{"compound": "hexagonal Sc3CoIn", "space_group": "P6_3/mmc, no. 194", "method": "PET-OMat-S (machine-learned potential)", "VRH shear modulus G [GPa]": 36.08, "Young's modulus (Voigt–Reuss–Hill average) [GPa]": 91.64, "C11 [GPa]": 103.5, "C12 [GPa]": 44.11, "C13 [GPa]": 43.07, "C33 [GPa]": 133.5}
{"compound": "ScTiSnN", "space_group": "P63mc", "system": "neutral Ti-on-Sn antisite, 32-atom cell, from the pure elements", "method": "HSE06", "remark": "doubtful: it includes the strain energy of another functional's geometry", "defect formation enthalpy ΔHf [eV]": 1.03}
{"compound": "cubic TaNi3", "space_group": "Pm-3n, no. 223", "system": "substitutional titanium impurity at the tantalum site (Ti_{Ta}), 1 in every 8 substituted", "method": "PBEsol+DMFT", "largest persistent d-electron local moment in the paramagnet [μ_B]": 0.103, "largest unscreened (instantaneous) d-shell local moment [μ_B]": 1.625}
{"compound": "(110) monoclinic Ca2Ti2SnO8 surface", "space_group": "C2/m, no. 12", "system": "15.8 Å thick film", "method": "HSE06", "conduction band minimum below the vacuum level [eV]": 2.52}
{"compound": "AgP2VS6", "system": "neutral antisite phosphorus on the sulfur sublattice (P_{S}) (site 3 of 3) in a sheet, 20-atom host supercell", "method": "PBEsol", "remark": "not the ground state", "work function Φ [eV]": 5.55}
{"compound": "Bi2Sb4SeTe8", "space_group": "C2/m", "system": "sheet, 2 layers", "method": "LDA", "valence band maximum below the vacuum level [eV]": 5.09}
{"compound": "CaIrB", "space_group": "C2/m", "system": "Ta substituting for Ca, 1 in 12", "method": "GAM", "density of states N(E) averaged over approximately EF ± 0.4 eV [states/eV per atom]": 0.333}
{"compound": "Mg5In2Ga", "space_group": "I4/mmm", "system": "(100) surface, 8.9 Å film", "method": "optB88-vdW", "work function Φ [eV]": 3.60}
{"compound": "rhombohedral SrCaPI", "space_group": "R3m, no. 160", "system": "neutral vacant phosphorus site (Va_{P}), 28-atom host supercell", "method": "r²SCAN", "mean radial displacement of the defect's first coordination shell (positive outward) [angstrom]": 0.087, "largest atomic shift in the host crystal [angstrom]": 0.131}
{"compound": "triclinic HMnCl3", "space_group": "P-1, no. 2", "method": "rVV10", "remark": "not the ground state", "net magnetization [μB per atom]": 1.00}
{"compound": "(11-20) trigonal SnGe3C2 surface", "space_group": "P3m1, no. 156", "system": "7.2 Å thick film", "method": "PBEsol", "work function Φ [eV]": 4.66}
{"compound": "moganite (silica)", "system": "substitutional ytterbium impurity at the silicon site (Yb_{Si}) (site 2 of 2), 1 in every 12 substituted", "method": "PBEsol", "substitution energy [eV]": 3.57}
{"compound": "triclinic Au2C3S3", "space_group": "P-1, no. 2", "method": "r²SCAN", "calculated energy band gap [eV]": 0.00}
{"compound": "(10-10) hexagonal SrMgAl4 surface", "space_group": "P6/mmm, no. 191", "system": "16.1 Å thick film", "method": "HSEsol", "work function Φ [eV]": 4.05}
{"compound": "triclinic NiTa2F12", "space_group": "P-1, no. 2", "system": "two-dimensional (2D) nanosheet, 1-layer-thick film", "method": "r2SCAN+rVV10", "mean nearest-neighbour distance [angstrom]": 1.906, "thickness t measured between outermost atomic centres [angstrom]": 7.409, "unit-cell parameter a [angstrom]": 4.921, "unit-cell parameter b [angstrom]": 5.342}
{"compound": "tetragonal In2GaAlTe4", "space_group": "I-42m, no. 121", "system": "substitutional cadmium impurity at the indium site (Cd_{In}), 1 in every 8 substituted", "method": "SevenNet-l3i5 (machine-learned potential)", "remark": "doubtful: the cell's symmetry or starting geometry may have kept it from a lower structure", "substitution energy [eV]": 0.38}